Simulation summary

With r2SCAN+rVV10, we obtain for tetrakis(dimethylamido)hafnium adsorbed on a full inhibitor layer of 1,2,4-triazole (bound by triazole → C2H2N3* + ½ H2; 5.4 per nm²) on bare Cu(111) surface (supercell area of 1.48 nm²) (remark: not checked against measurements) an adsorption energy for molecular (undissociated) adsorption, negative if favorable of -1.95 eV.
With r2SCAN+rVV10, we obtain for tricarbonyl(trimethylenemethane)ruthenium adsorbed on a full inhibitor layer of aniline (bound by aniline → C6H6N* + ½ H2; 2.0 per nm²), less one molecule per cell, on bare W(110) (1.48 nm² cell) (remark: not checked against measurements; the adsorbed molecule has taken so much charge that it has all but reacted) an adsorption energy for molecular (undissociated) adsorption, negative if favorable of -6.15 eV.
With optB88-vdW//r2SCAN+rVV10, we obtain for trichloro(cyclopentadienyl)hafnium adsorbed on a full inhibitor layer of (dimethylamino)trimethylsilane (bound by SiMe3(NMe2) + H* → SiC3H9* + C2H7N; 2.5 per nm²), less one molecule per cell, on amorphous HfO<sub>2</sub> film surface with an areal OH density of 6.7/nm² (supercell area of 1.19 nm²) (remark: not checked against measurements; includes a rearrangement of the surface; one patch of a glass that a learned potential made) an adsorption energy for molecular (undissociated) adsorption, negative if favorable of -1.33 eV.
Calculations on bis(ethylcyclopentadienyl)ruthenium adsorbed on a full inhibitor layer of dichlorodimethylsilane (bound by SiMe2Cl2 + H* → SiC2H6Cl* + HCl; 2.6 per nm²) on NH<sub>2</sub>/NH-terminated amorphous Si<sub>3</sub>N<sub>4</sub> (4.3 NH<sub>2</sub>/nm², 4.3 NH/nm²) (supercell area of 1.16 nm²) with optB88-vdW//r2SCAN+rVV10 (remark: not checked against measurements; one patch of a glass that a learned potential made; the slab has a lower form) yield an adsorption energy for molecular (undissociated) adsorption, negative if favorable of -1.10 eV.
With optB88-vdW//r2SCAN+rVV10, we obtain for tricarbonyl(trimethylenemethane)ruthenium adsorbed on a full inhibitor layer of methanethiol (bound by MeSH → CH3S* + ½ H2; 6.2 per nm²) on clean TiN(100) (supercell area of 1.78 nm²) (remark: not checked against measurements) an adsorption energy for molecular (undissociated) adsorption, negative if favorable of -0.57 eV.
Calculations on MoCl5 adsorbed on a full inhibitor layer of aniline (bound by aniline → C6H6N* + H*; 2.7 per nm²), less one molecule per cell, on unpassivated (010)-oriented NiSi (Pnma axes, with b the smallest lattice constant) (supercell area of 1.13 nm²) with optB88-vdW//r2SCAN+rVV10 (remark: not checked against measurements; includes a rearrangement of the surface; the slab has a lower form) yield an adsorption energy for molecular (undissociated) adsorption, negative if favorable of -2.89 eV.
Calculations on aniline adsorbed on low-cristobalite SiO<sub>2</sub>(101) carrying 4.9 surface-bound OCH<sub>3</sub> species per nm² (supercell area of 1.63 nm²) with optB88-vdW//r2SCAN+rVV10 (remark: not checked against measurements) yield an adsorption energy for molecular (undissociated) adsorption, negative if favorable of -0.74 eV.
With rev-vdW-DF2//r2SCAN+rVV10, we obtain for RuO4 adsorbed on a full inhibitor layer of 3-hexyne (bound by hexyne → C6H9* + ½ H2; 3.2 per nm²), less one molecule per cell, on bare Ru(0001) surface (supercell area of 1.57 nm²) (remark: not checked against measurements) an adsorption energy for molecular (undissociated) adsorption, negative if favorable of -3.26 eV.
Calculations on H2O adsorbed on a full inhibitor layer of bis(dimethylamino)dimethylsilane (bound by SiMe2(NMe2)2 + H* → SiC4H12N* + C2H7N; 3.1 per nm²) on amorphous Ta<sub>2</sub>O<sub>5</sub> film surface with an areal OH density of 4.7/nm² (supercell area of 1.27 nm²) with HSE06-D3(BJ)//r2SCAN+rVV10 (remark: r2SCAN+rVV10 missed its lab check on layers' densities and losses; one patch of a glass that a learned potential made; the slab has a lower form) yield an adsorption energy for molecular (undissociated) adsorption, negative if favorable of -0.65 eV.
With rev-vdW-DF2//r2SCAN+rVV10, we obtain for H2 adsorbed on amorphous TiO<sub>2</sub> with an OH density of 4.1 per nm², holding the product of O-H* + MoCl<sub>5</sub> → O-MoCl<sub>4</sub>* + HCl (supercell area of 1.46 nm²) (remark: not checked against measurements; one patch of a glass that a learned potential made) an adsorption energy for molecular (undissociated) adsorption, negative if favorable of -0.08 eV.
Calculations on Si3H8 adsorbed on bare (100)-oriented Si surface reconstructed into a p(2×2) pattern of tilted dimers (supercell area of 1.18 nm²) with r2SCAN+rVV10 yield an adsorption energy for molecular (undissociated) adsorption, negative if favorable of -0.77 eV.
Calculations on bis(ethylcyclopentadienyl)ruthenium adsorbed on a full inhibitor layer of acetylacetone (enol) (bound by Hacac + OH* → C5H7O2* + H2O; 3.6 per nm²) on amorphous Al2O3 with 7.2 OH per nm² (1.11 nm² cell) with optB88-vdW//r2SCAN+rVV10 (remark: not checked against measurements; crowded by its periodic images; one patch of a glass that a learned potential made; the slab has a lower form) yield an adsorption energy for molecular (undissociated) adsorption, negative if favorable of -0.96 eV.